Computed values

[GFN1-xTB (tight binding)] Mo₃ReS₈ (P6̄m2), -4.5% axial strain in the [11̄00] direction (remark: doubtful: it relaxed to a cell whose proportions differ from the given one's by over 8%): electronic density of states near the Fermi level (within about 0.4 eV) = 0.207 states/eV per atom, E_strained − E_unstrained = 13.27 meV/atom, uniaxial stress (tension positive) = -5.472 GPa